First-principles data

Crystal; Symmetry; Case; Method; Remark; Highest Γ-point phonon frequency [cm⁻¹]
Al6As5P; P3m1; -; MACE-MPA-0 (machine-learned potential); without LO-TO splitting; 394
Ba-Sn-Bi compound BaSn2Bi2; P-3m1; -; PET-OMat-S (machine-learned potential); without LO-TO splitting; 109
gallium aluminum arsenide (GaAl4As5); R3m; on the lattice of GaAl4P5; DFT-PBEsol; without LO-TO splitting; 428
Zr2CN; P-3m1; -; DFT-PBE; without LO-TO splitting; 666
C15 ZrMo2; Fd-3m; -0.8% biaxial strain in the (001) plane; EAM (force field); without LO-TO splitting; 318
tin silicide (SnSi7); R3; at 6 GPa; DFT (LDA); without LO-TO splitting; 516
magnesium cadmium zinc oxide (MgCdZn2O4); P3m1; -; DFT-PBEsol; without LO-TO splitting; 595
zinc cadmium oxide (ZnCdO2); P4/mmm; +2.4% biaxial strain in the (100) plane; DFT (LDA); without LO-TO splitting; 455